Computed values

PBEsol gives Al₃InNPAs₂ [Pmm2] an In₄NPAs₂–Al₄NPAs₂ mixing energy (Pmm2 endmembers as reference) of -5.513 meV per atom.